Computed values

In the lab, Fe0.5Ni0.5 (alloy, Fm-3m) shows a saturation moment per atom of 1.56 μB (single crystal, 300 K, disordered, volume magnetization). Within revTPSS, FeNi in R-3m is found to have a magnetic moment per atom of 1.7 μB/atom.

In the lab, unstrained ZnS (phase not stated) shows a density of 4.088 g/cm³ (single crystal, 300 K). In the lab, unstrained ZnS (wurtzite 10H, P63mc) shows a = 3.824, c = 31.2 Å. Within r²SCAN, 10H-ZnS (-1.5% [11-20] uniaxial strain) is found to have an a-axis lattice constant of 3.812 angstrom, a lattice parameter c of 31.19 angstrom, a density of 4.165 g/cm^3, an average distance from each atom to its closest neighbor of 2.325 angstrom, a minimum first-shell distance around S of 2.323 angstrom and a longest S–neighbour distance in the first coordination sphere of 2.335 angstrom.

Within LDA, ZrGeSi₂O₈ in P2/m ((100)-plane biaxial strain: +2%, cell clamped out of plane) is found to have a reciprocal of the direction-averaged inverse hole effective mass of 1.712 m_e.

Within r²SCAN, NbMo5IrPt in Pmm2 is found to have a ΔH_f of -0.2 eV per atom.

Within PBE+U, NaHgNiF₆ in P-31c is found to have a ΔH_f of -2.1 eV per atom.

Within r²SCAN, wurtzite BeTe in P6₃mc is found to have a mean atomic volume of 23 Å^3/atom.

Within GFN1-xTB (tight binding), GeSiC in Imm2 (under biaxial strain of +1% in the (001) plane) is found to have an E_strained − E_unstrained of 1.853 meV atom⁻¹ and a mean in-plane stress (negative in compression) of 2.002 GPa.

MoReS₄ in P-6m2 (under 1 GPa) was studied in rev-vdW-DF2, where its density of states N(E) averaged over approximately E_F ± 0.2 eV equals 0.590 states/eV per atom.